DFT results

Q: What does r²SCAN give for Ni2Rh (P2_1/m)?
A: The shortest Ni–Ni bond length is 2.49 Å and the closest Ni–Rh contact distance is 2.52 Å.